Calculated properties

compound; case; functional; remark; out-of-plane IR intensity per cell [km/mol]
amorphous SiO2 surface with 4.1 OH groups per nm²; "band of the antisymmetric deformation of CH3 bonded to N (mixed with the umbrella of CH3 bonded to N; 8 modes per cell) at the reacting site before the step O-H* + O-Hf(C5H5)(NMe2)2* → (O)2Hf(C5H5)(NMe2)* + HNMe2 (earlier: HfCp(NMe2)3 binds at O-H and loses NMe2 as HNMe2), cell area 1.5 nm²"; DFT (PBEsol); "not checked against measurements; one small patch, and a learned potential made the glass"; 18